formula	space group	theory	result
A15 triniobium aluminide	-	SCAN	spin magnetic moment μ_S on the niobium atom 0.03 Bohr magnetons
C15 Co2Nb	No. 227	r2SCAN	spin magnetic moment μ_S on the niobium atom 0.29 Bohr magnetons; spin magnetic moment μ_S on the cobalt atom 1.60 Bohr magnetons